[r²SCAN] (10-11) TiAlLa3S7 surface (space group P63, No. 173), terminated by a half-occupied layer of S over La, from the bulk band edges: electron affinity = 3.40 eV